DFT results

When one impact of a neutral 25 eV N atom on rearranged form of bare β-Si3N4(0001) (incident along the normal, on a line that passes 1.78 Å from N 0.8 Å below the top and 0.46 Å from Si 1.9 Å below the top, slab at 0 K, depths below the host's highest atom, negative above it) is calculated with r2SCAN molecular dynamics (remark: one trajectory, not a mean), the Ek(slab) after 0.5 fs is 0.00 eV, the Ek(slab) after 3.9 fs is 0.00 eV, the Ek(slab) after 7.3 fs is 0.01 eV, the Ek(slab) after 10.7 fs is 0.05 eV, the Ek(slab) after 14.8 fs is 1.86 eV and the Ek(slab) after 15.3 fs is 3.45 eV.
We ran r2SCAN molecular dynamics on one impact of a neutral 25 eV Xe atom on initially bare Si(100), with buckled dimers (p(2×2)), after adding 13.5 F per nm² (incident along the normal, on a line that passes 0.72 Å from F 1.0 Å above the top and 1.81 Å from Si 0.2 Å below the top, slab at 0 K, depths below the host's highest atom, negative above it) (remark: the total energy wasn't well conserved; one trajectory, not a mean) and found that its Ek(slab) after 63.8 fs is 9.55 eV, its Ek(slab) after 82.7 fs is 9.98 eV, its Ek(slab) after 191.1 fs is 6.13 eV, its Ek(slab) after 350.1 fs is 7.33 eV, its Ek(slab) after 551.1 fs is 5.11 eV and its Ek(slab) after 698.1 fs is 3.80 eV.
We ran r2SCAN molecular dynamics on one impact of a neutral 25 eV Kr atom on Mo(110) with 0.5 ML O in threefold hollows, (2×1) (normal incidence, aimed 0.1 Å from the highest Mo atom, on a line passing 1.77 Å from O 1.1 Å above the top and 1.78 Å from O 1.1 Å above the top, slab at 0 K, depth measured below the host's highest atom, negative above it) (remark: one trajectory, not a mean) and found that its Ek(slab) after 63.2 fs is 11.60 eV, its Ek(slab) after 87.2 fs is 10.50 eV, its Ek(slab) after 111.2 fs is 7.46 eV, its Ek(slab) after 135.2 fs is 5.21 eV, its Ek(slab) after 183.2 fs is 6.28 eV and its Ek(slab) after 207.2 fs is 9.43 eV.
We ran r2SCAN molecular dynamics on one impact of a neutral 25 eV Ar atom on hydroxylated monoclinic HfO2 (-111) with terminal and bridging OH densities of 2.3 and 2.3 nm⁻² (incident along the normal, aimed at a point 0.1 Å from the highest Hf atom, on a line that passes 1.78 Å from O 0.7 Å below the top and 0.10 Å from Hf 1.7 Å below the top, slab at 0 K, depths below the host's highest atom, negative above it) (remark: the total energy wasn't well conserved; one trajectory, not a mean) and found that its Ek(slab) after 39.7 fs is 11.96 eV, its Ek(slab) after 48.7 fs is 11.16 eV, its Ek(slab) after 57.7 fs is 10.04 eV, its Ek(slab) after 98.2 fs is 5.64 eV and its Ek(slab) after 503.8 fs is 4.68 eV.